DFT results

vacuum-separated ZrO₂ (001) slab containing 6 cation planes and constructed from the non-centrosymmetric orthorhombic structure (space group Pca2_1), bulk P ∥ c, 2 HF/face taken up in a 27 Å² cell, P+ and P− faces as cut by HSE06 on r²SCAN+rVV10 geometries (remark: not checked against measurements; the film left that phase as it relaxed, and what it became depends on the search; rough, as the bare film leaves this phase) -> adsorption energy per HF relative to the bare film (negative if favorable) -2.119 eV
a free-standing (011) film of 8 cation layers cut from polar orthorhombic (Pca21) HfO2, polar axis c, with 1 × (OH⁻ added on the positive face and H⁺ added on the negative face) per 37 Å² cell by r²SCAN+rVV10 (remark: not checked against measurements; rough, as the bare film leaves this phase) -> total-energy change per pair of compensating surface charges, relative to the bare film, with H₂O consumed (negative if favored) -1.496 eV